DFT results

Crystal & Space group & Case & Functional & Calculated gap at face [eV] \\
\hline
(001) Bi$_2$Si$_2$O$_7$ surface & C2/m & terminated by a half layer of Bi, with 3 O beneath & DFT (r2SCAN) & 2.74 \\